First-principles data

According to r2SCAN+rVV10, pyridine adsorbed on fluorinated wurtzite ZnO(10-10), with 11.9 F per nm² (non-dissociative adsorption, θ = 0.75 nm⁻²) (remark: the surface is metastable, as it has a lower form; a bond of the surface opens) has a minimum N-Zn distance between adsorbate N and surface Zn of 2.00 Å and a largest change in d(C–N) from the free to the adsorbed molecule of 0.010 Å.